First-principles data

AgInSiTe4 (I-4), temperature: 900, carriers: electrons, doping: 19
functional: r2SCAN meta-GGA
second-best-axis μn at 900 K computed with AMSET: 21 cm²/Vs
relative contribution of polar optical phonons to electron scattering in the pure crystal at 900 K: 87 %
intrinsic electron–polar-phonon scattering rate at 900 K: 128.3 per ps
electron mobility at n = 10¹⁹ cm⁻³ and 900 K (AMSET): 16 cm²/Vs
n-type electrical conductivity from AMSET at a carrier density of 10¹⁹ cm⁻³ and T = 900 K: 25 S/cm
peak n-type thermoelectric power factor S²σ at 900 K along the most favorable axis, from AMSET: 18.5 μW/(cm K²)